Computed values

formula, symmetry, case, theory, remark, result
KNa3S2, P-4m2, -, LDA, doubtful: it includes the strain energy of another functional's geometry, formation energy -1.12 eV/atom
CdZn3S3Te, Cm, -, OFR2, -, formation energy -0.68 eV/atom
AlGaTe3, Cc, "biaxial ε_∥ = -2%, (100) plane", LDA, -, volume 28.9 Å³/atom
CaSnO2, Pmmn, -, SevenNet-0 (machine-learned potential), -, volume 20.3 Å³/atom
CsLiMnTe2, I-4m2, "biaxial ε_∥ = +1.6%, (001) plane", HSEsol, not the ground state, theoretical band gap 2.02 eV
Ta2BeCo3, R-3m, -, PBEsol, without LO-TO splitting, highest zone-center phonon frequency 568 cm-1
SrSc2ZrO6, P-3m1, -, PBEsol, -, density 4.514 g/cm³; mean distance to the nearest neighbour 2.066 Å; lattice constant a 3.583 Å; lattice constant c 12.07 Å; mean distance from the Zr site to its 8 nearest neighbours 2.226 Å
Ba2ZnSi, Amm2, -, r2SCAN, -, volume 33.9 Å³/atom